Computed values

Fe$_4$NiGa$_2$ intermetallic [R-3m], (0001) in-plane biaxial strain of +1.5% by DFT (LDA) → density of states within about 0.2 eV of the Fermi level 0.488 states/eV per atom, spin polarisation near the Fermi level 12.01 %, largest spin moment on one atom 2.142 μB
MgSiAsP [C2], ordered, space group C2 by DFT-PBEsol → volume 22.0 Å³/atom
Fe$_2$Pt$_5$Zn intermetallic [I4/mmm] by DFT-PBEsol → density 17.10 g/cm³, mean distance to the nearest neighbour 2.638 Å, lattice constant a 3.851 Å, lattice constant c 15.09 Å, mean distance from the Pt site to its 12 nearest neighbours 2.715 Å
AuCuBrI [P3m1] by DFT-r2SCAN (remark: without LO-TO splitting) → highest zone-center phonon 176 cm-1